DFT results

HSE06-D3(BJ)//r²SCAN+rVV10 predicts that the etch step (*Ge)2(*GeH)Ge(SH) + HBr(g) → (*Ge)2(*GeH)GeBr + H2S(g) (HBr replacing SH) on Ge(100)-(2×1) surface with one SH and one H per dimer (all SH on the same side of the dimer row) (at the Ge that starts bonded to S at 2.27, Ge at 2.45, Ge at 2.46 and Ge at 2.51 Å, whose 2.27 Å bond breaks, 1.28 nm² cell) (remark: its k-points omit Γ, so the gap may be too wide) has a position of the slab's lowest empty electronic level after the step and loss of any gaseous product (vacuum level set to zero) of -3.94 eV. HSE06-D3(BJ)//r²SCAN+rVV10 predicts that the reaction O-H* + Zr(OtBu)4 → O-Zr(OtBu)3* + tBuOH (first ligand exchange) on monoclinic ZrO2(-111) hydroxylated to 4.5 bridging OH/nm² (1.33 nm² cell) has a slab ε_LUMO referenced to the vacuum level (after the step, any evolved gas removed) of -0.92 eV. HSE06-D3(BJ)//r²SCAN+rVV10 predicts that the reaction Mg-O-H* + TiCl4 → Mg-O-TiCl3* + HCl (next cycle's ligand exchange; following O-H* + MgCp2 → O-Mg(C5H5)* + CpH and then O-Mg(C5H5)* + H2O → O-Mg(OH)* + CpH; the grafted Mg is bonded to two O and one OH of the surface) on α-cristobalite SiO2(101) with a single-silanol density of 4.9 nm⁻² (1.63 nm² cell) (remark: the reference surface relaxed to a lower form; the starting fragment isn't quite the equation's) has a slab ε_LUMO referenced to the vacuum level (after the step, any evolved gas removed) of -3.23 eV. HSE06-D3(BJ)//r²SCAN+rVV10 predicts that the etch step (*N)2(*NH)Si(OH) + H2O(g) + H2O(g) → (*N)2Si(OH)2···*NH2 + H2O(g) (H2O adding across the Si-N back bond (to *NH), with a second H2O as the proton's relay) on β-Si3N4(0001) with 6.0 OH and 6.0 NH per nm² (1.50 nm² cell) (remark: one edge is a state of the slab's back; the surface is metastable, as it has a lower form) has a position of the slab's lowest empty electronic level after the step and loss of any gaseous product (vacuum level set to zero) of -1.75 eV. r²SCAN+rVV10 gives the reaction O-H* + O-InMe2* → (O)2InMe* + CH4 (later ligand exchange; following O-H* + InMe3 → O-InMe2* + CH4; the grafted In is bonded to one O and one OH of the surface) on OH/H-terminated Si(100)-(2×1) (one of each per dimer, all OH on the same side of the dimer row) (1.18 nm² cell) (remark: its k-points omit Γ, so the gap may be too wide) a slab ε_LUMO referenced to the vacuum level (after the step, any evolved gas removed) of -3.00 eV. HSE06-D3(BJ)//r²SCAN+rVV10 predicts that the reaction O-H* + (O)2InMe* → (O)3In* + CH4 (later ligand exchange; following O-H* + InMe3 → O-InMe2* + CH4 and then O-H* + O-InMe2* → (O)2InMe* + CH4; the grafted In is bonded to two O and one OH of the surface) on hydroxylated α-Al2O3(0001) (15.3 bridging OH nm⁻²) (1.37 nm² cell) has a slab ε_LUMO referenced to the vacuum level (after the step, any evolved gas removed) of -1.82 eV.